First-principles data

crystal, space group, system, method, maximum host-atom displacement Δr_max [Å]
A7 antimony, -, "neutral N interstitial, biaxially strained by -2% in the (0001) plane, cell of 32 atoms", DFT-PBEsol, 0.669
InAl2N2P, P3m1, "neutral P-on-N antisite defect (next to 1 Al), 24-atom simulation cell", DFT-r2SCAN, 0.515
GaAl3N2P2, Pm, "neutral Al vacancy (site 3 of 3), 32-atom cell", DFT-PBE, 0.451
CdScInO4, R3m, "neutral Sc self-interstitial, 28-atom simulation cell", DFT-PBE, 2.053
Sn3CGe2, P3m1, "neutral vacancy on the Sn sublattice (next to 1 C), 24-atom simulation cell", DFT-PBEsol, 0.736
Al4SbPAs2, Pm, "neutral Li interstitial, 32-atom simulation cell", DFT-PBEsol, 0.153
scheelite lanthanum niobate, -, "neutral Nb self-interstitial, 24-atom simulation cell", DFT-r2SCAN, 0.314
CsCl-type CsI, Pm-3m, "neutral Cu interstitial, 32-atom cell", DFT-PBE, 0.349
ordered GaAs0.5Sb0.5, R3m, "neutral H interstitial, 32-atom simulation cell", DFT-PBEsol, 0.461
PbGe, F-43m, "neutral H interstitial, 32-atom simulation cell", DFT-PBE, 0.524
MoSSe, P-6m2, "neutral Se self-interstitial, 36-atom simulation cell", PBE+D3(BJ), 1.581
Zn3S2Se, I-4m2, "neutral S self-interstitial, biaxially strained by -1.5% in the (001) plane, cell of 30 atoms", DFT-PBEsol, 1.034